DFT results

SnSiO4 [P21/c], -1% uniaxial strain along [100] | LDA | calculated Eg (direct) 1.989 eV